DFT results

the gas-phase ion-pair process e⁻ + H₃PO₃ → HOPHO⁺ + OH⁻ + e⁻ (parent molecule: phosphonic acid) was studied in CCSD(T)//ωB97X-D3(BJ) (remark: not checked against measurements), where its 0 K thermochemical limit for the reaction equals 11.56 eV.
CCHCHCCCHO(ads) → CCHCHCCCO(ads) + H(ads) on the Rh(211) surface was studied in r²SCAN+rVV10//rev-vdW-DF2 (remark: the same calculation in rev-vdW-DF2 missed its lab check; the slab's lower magnetic state isn't used), where its forward activation barrier from the adsorbed reactant equals 0.56 eV.
Within scalar-relativistic r²SCAN, an isolated neutral Fe–Ba atom pair (lowest electronic state identified) is found to have an energy of the highest occupied orbital at an internuclear distance of 0.3 Å of -3.51 eV, an energy of the highest occupied orbital at an internuclear distance of 0.35 Å of -5.53 eV, an energy of the highest occupied orbital at an internuclear distance of 0.4 Å of -7.15 eV, an energy of the highest occupied orbital at an internuclear distance of 0.45 Å of -2.94 eV, an energy of the highest occupied orbital at an internuclear distance of 0.5 Å of -2.83 eV and an energy of the highest occupied orbital at an internuclear distance of 0.6 Å of -2.46 eV.
Within LAK on r²SCAN geometries, an O atom (bonded to 3 In at 2.06 to 2.10 Å) in amorphous In-Ga-O with In:Ga = 3:1 (defect-free, melt-quenched sample 1) (remark: such values missed their lab check; a learned potential made the glass) is found to have an electric quadrupole coupling constant C_Q of the O-17 nucleus of 5.68 MHz.